crystal	symmetry	case	functional	remark	result
Ca6Sb2AsP	P21/c	hydrogen in an interstitial position, at the defect's most favorable μ limit	r²SCAN+rVV10 with HSE06 band edges	-	formation energy with Fermi level in mid gap 1.20 eV
monoclinic ZrO2	-	chlorine on the oxygen site next to a vacancy on the oxygen sublattice	DFT (r2SCAN)	Cl_O–v_O(+5) may not be converged; the host may rearrange around Cl_O(+3)	binding energy (positive if they attract) (Cl_O(+3) + v_O(+2) → Cl_O–v_O(+5)) -0.25 eV
(11-20)-oriented Na2UF6 surface	P-3	terminated by a half-occupied layer of F, with a half-occupied layer of F and F beneath, from the bulk band edges	r²SCAN+U	-	ionization energy 6.3 eV
Cd4BeSe5	I-4	lithium on the cadmium site, at the defect's most favorable μ limit	r²SCAN+rVV10 with HSE06 band edges	-	formation energy with Fermi level at valence band top (charge +1) 1.14 eV; formation energy with Fermi level at valence band top (charge 0) 1.10 eV; formation energy with Fermi level at valence band top (charge -1) 1.19 eV
(In0.625Al0.375)2O3	R-3c	random solid solution	hybrid DFT (HSE06)	-	calculated band gap 3.6 eV
monoclinic HfO2	-	sulfur on the oxygen site next to strontium on the hafnium site	hybrid DFT (HSE06)	S_O–Sr_Hf(+4) may not be converged; S_O(+8) may not be converged; the host may rearrange around Sr_Hf(+2)	binding energy (positive if they attract) (Fermi level at the host's own trapped hole's level) 0.51 eV
kravtsovite (PdAg2S)	-	(001) face, terminated by a half-occupied layer of Pd, with Ag2S beneath	DFT (r2SCAN)	-	tensile surface stress averaged over directions 1.1 N/m
(100)-oriented θ-CuAl2 surface	I4/mcm	Cu-terminated, with Al beneath	DFT (r2SCAN)	-	work function 4.3 eV
BiMgVO5	P21/c	-	r²SCAN with HSE06 band edges	only lower bounds	p type limit above valence band 1.17 eV; n type limit below conduction band 0.41 eV
Hg-1212 (Ba2CaCu2HgO6)	-	(001) face, Hg-terminated, with O beneath, from the bulk band edges	hybrid DFT (HSE06)	-	ionization energy 5.0 eV
CdBeS2	Pna21	-	r²SCAN with HSE06 band edges	-	p type limit above valence band -0.08 eV; n type limit below conduction band 0.45 eV
kyanite-type Al2GeO5	P-1	Cl on O's site, site 2i at 0.05 0.29 0.06	hybrid DFT (HSE06)	-	transition level above valence band (+1/-1) 4.42 eV; transition level below conduction band (+1/-1) 1.62 eV